Computed values

We ran r2SCAN+U on Ba2 Fe2 O6 Sr1 (I4/mmm, #139) and found that its density is 5.78 g/cm³ and its energy above competing phases is -17 meV/atom. We ran DFT (r2SCAN) on Al9 Ge7 H1 Re8 (Pm, #6) (no spin) and found that its density is 10.72 g/cm³ and its cohesive energy is 5.09 eV/atom. We ran DFT (r2SCAN) on LiTi4Ta14Re16Bi4 (P4/mmm) and found that its density is 15.68 g/cm³, its cohesive energy is 7.15 eV/atom and its states at Fermi level is 0.219 per eV per atom. When Ni1 Zn3 (Cm, #8) is calculated with DFT (r2SCAN), the density is 8.29 g/cm³, the energy above competing phases is 4 meV/atom, the cohesive energy is 2.47 eV/atom and the states at Fermi level is 0.38 per eV per atom. We ran hybrid DFT (HSE06) on TmAlO<sub>3</sub> perovskite and found that its density is 8.19 g/cm³ and its energy above competing phases is 8 meV/atom. When hexagonal YAlO<sub>3</sub> (P6<sub>3</sub>/mmc, #194) is calculated with DFT (r2SCAN), the density is 4.63 g/cm³, the energy above competing phases is 113 meV/atom and the cohesive energy is 6.77 eV/atom. In the lab, YAlO3 (Pnma) shows a density of 5.37 g/cm³ (298 K, Ce-activated). We ran DFT (r2SCAN) on orthorhombic ZnSnN<sub>2</sub> (Pna2<sub>1</sub>, #33) and found that its density is 6.54 g/cm³ and its cohesive energy is 3.67 eV/atom. When Ge8 Pt7 Sc16 (P1, #1) is calculated with DFT (r2SCAN), the density is 7.26 g/cm³, the energy above competing phases is 58 meV/atom, the cohesive energy is 5.42 eV/atom and the states at Fermi level is 0.46 per eV per atom. When Au15 Cu2 In2 Nb1 (Pm, #6) is calculated with hybrid DFT (HSE06), the density is 16.29 g/cm³ and the energy above competing phases is 18 meV/atom. We ran DFT (r2SCAN) on As8 Cs1 In9 Te2 (I-4m2, #119) and found that its density is 5.45 g/cm³, its energy above competing phases is 13 meV/atom and its cohesive energy is 2.97 eV/atom. When BaZr4Tc3Sb (I4/mmm) is calculated with DFT (r2SCAN), the density is 7.32 g/cm³, the energy above competing phases is 8 meV/atom, the cohesive energy is 5.71 eV/atom and the states at Fermi level is 0.55 per eV per atom. When Ru7 Ta16 (I4/mmm, #139) is calculated with DFT (r2SCAN), the density is 15.66 g/cm³, the energy above competing phases is 38 meV/atom, the cohesive energy is 7.75 eV/atom and the states at Fermi level is 0.45 per eV per atom. We ran r2SCAN+rVV10 on MgHgTe2 (R-3m) and found that its density is 7.32 g/cm³, its energy above competing phases is 147 meV/atom, its cohesive energy is 2.34 eV/atom and its states at Fermi level is 0.46 per eV per atom. We ran optB86b-vdW on Ge1 S1 (R3m, #160) and found that its density is 4.27 g/cm³ and its energy above competing phases is 35 meV/atom. As measured, Ge1 S1 (amorphous) has a density of 3.31 g/cm³ (freshly precipitated powder). We ran DFT (PBEsol) on Ba5 F2 Nb14 O23 Sc2 (I4/mmm, #139) and found that its density is 6.67 g/cm³, its energy above competing phases is 32 meV/atom and its states at Fermi level is 0.20 per eV per atom. When Ac1 Cl3 (P6<sub>3</sub>/m, #176) is calculated with r2SCAN+rVV10, the density is 4.84 g/cm³, the energy above competing phases is -1471 meV/atom and the cohesive energy is 4.91 eV/atom. In the lab, Ac1 Cl3 (P63/m) shows a density of 4.81 g/cm³ (hexagonal, 293 K). We ran r2SCAN+rVV10 on Cd1 Sn4 Te5 (I4/m, #87) and found that its density is 6.60 g/cm³, its energy above competing phases is 26 meV/atom, its cohesive energy is 3.08 eV/atom and its states at Fermi level is 0.07 per eV per atom. When C<sub>2</sub>H<sub>6</sub>ON<sub>2</sub> (P2<sub>1</sub>/c, #14) is calculated with r2SCAN+rVV10, the density is 1.46 g/cm³, the energy above competing phases is 64 meV/atom and the cohesive energy is 4.24 eV/atom. We ran DFT (r2SCAN) on K1 O2 (Immm, #71) and found that its density is 2.34 g/cm³, its energy above competing phases is -63 meV/atom and its cohesive energy is 3.12 eV/atom. Measurements on K1 O2 (I4/mmm) find a density of 2.14 g/cm³ (calculated from lattice constants, X-ray). When Ag1 B1 Be1 Cd1 S4 (I-4, #82) is calculated with r2SCAN+rVV10, the density is 4.40 g/cm³, the energy above competing phases is 18 meV/atom and the cohesive energy is 4.04 eV/atom. When B2 Ni1 O6 Zr1 (R-3, #148) is calculated with r2SCAN+U, the density is 4.55 g/cm³ and the energy above competing phases is 13 meV/atom. We ran r2SCAN+rVV10 on Br19 Cs18 (P2/m, #10) and found that its density is 4.23 g/cm³, its energy above competing phases is 25 meV/atom and its cohesive energy is 3.12 eV/atom. We ran r2SCAN+rVV10 on Ac1 Cu1 Sb2 (P4/nmm, #129) and found that its density is 8.35 g/cm³, its energy above competing phases is -11 meV/atom, its cohesive energy is 4.20 eV/atom and its states at Fermi level is 0.37 per eV per atom. When Co24 Lu1 Mn23 (I4/mmm, #139) is calculated with DFT (r2SCAN), the density is 8.45 g/cm³, the energy above competing phases is 92 meV/atom, the cohesive energy is 4.10 eV/atom and the states at Fermi level is 0.74 per eV per atom.